[transition-state theory on optB88-vdW//r²SCAN+rVV10 (no better than guessing on published processes)] bare TiN(100) vs. a-SiO2, σ(OH) = 4.1 nm⁻², initial uptake of MoOF4 after the inhibitor butanethiol (100 Pa; a full layer wherever it stays), precursor pressure at the surface 10 Pa (remark: r2SCAN+rVV10 missed its lab check on sticking probabilities; first steps on ideal surfaces, not a film's selectivity; one patch of a glass that a learned potential made; the slab has a lower form; this approach missed its lab check on selectivity; uptake on TiN(100) is rough): decimal log of the ratio of uptake rates on TiN(100) and on SiO2 at 250 °C = -11.2, decimal log of the ratio of uptake rates on TiN(100) and on SiO2 at 400 °C = -8.9